First-principles data

Cd2P2Sr in P-3m1 | DFT (PBE) | volume: 24.4 Å³ per atom
ordered Hf0.25Zr0.5Ti0.25O2 in Cmm2, neutral missing oxygen atom (site 4 of 4), 24-site supercell | DFT (PBEsol) (remark: doubtful: the moment doesn't fit the electron count, so bands are partly filled on this k-mesh) | net spin moment of the cell: 0.500 μB | largest spin moment on one atom: 0.148 μB
IInTe in P21/c, atomically thin sheet, 1L nanosheet | r2SCAN+rVV10 | ionization potential: 6.08 eV
Ir4SiGe3 in R3, neutral Ge-on-Si antisite, 32-atom cell, from the pure elements | PET-MAD-S 1.6 (machine-learned potential) | formation energy: 0.76 eV
PdAg3 in P-6m2, (11-20) surface, 8.4 Å film | DFT (PBEsol) | surface energy: 1.35 J/m²
SnC2SiO8 in Imm2 | r2SCAN+D3(BJ) | mean electron effective mass: 0.43 electron masses
ordered In0.5Ga0.25Al0.25Sb in Cm, (010) facet, 9.1 Å slab | PBEsol0 | electron affinity: 3.48 eV
Cs2Pt3S2Se2 in Fmm2, (110) facet, 5.6 Å slab | DFT (PBEsol) | electron affinity: 3.15 eV
CCa2O6Si in R32, magnesium at the calcium position, 1 in every 8 substituted | vdW-DF-cx (remark: doubtful: it includes the strain energy of another functional's geometry) | substitution energy: 1.39 eV
ordered ZnSn0.25Ge0.25Si0.5N2 in P1 | MACE-MPA-0 (machine-learned potential) | shear modulus (Hill average): 88.76 GPa | Young's modulus (Hill average): 226.2 GPa | highest zone-centre vibration of the computed cell: 796.8 cm⁻¹ | energy of mixing from Zn2GeSiN4 and Zn2SnSiN4 in the Pc structure: 9.540 meV/atom
ordered Ga0.75Al0.25As in Cm, (010) facet, 10.2 Å slab | PW91 | computed band gap: 0.84 eV [lab value: Ga0.75Al0.25As (alloy, F-43m): band gap 1.81 eV (film, 300 K, direct, reflectivity)]
ordered MnS0.5Te0.5 in R3m | PET-OMat-S (machine-learned potential) | lowest optical phonon at the zone centre (negative if imaginary): 31.47 cm⁻¹
ordered Ta0.75Nb0.25 in Fm-3m, titanium at the tantalum position (next to 4 Nb and 4 Ta), 1 in every 24 substituted | DFT (PBEsol) | density of states within about 0.4 eV of the Fermi level: 1.329 states/eV per atom
InGa2P3 in P63mc, neutral Ga-on-P antisite (next to 4 Ga), 36-atom cell, from the pure elements | DFT (PBEsol) | formation energy: 2.28 eV
S2W, neutral antisite sulfur on the tungsten sublattice in a sheet, W-rich case, periodic cell with 36 atoms | DFT (PBEsol) (remark: doubtful: it includes the strain energy of another functional's geometry) | formation energy: 7.49 eV
ordered Sc0.5In0.5N in P4/mmm, (110) facet, 11.4 Å slab | PET-MAD-S 1.6 (machine-learned potential) | surface energy: 1.12 J/m²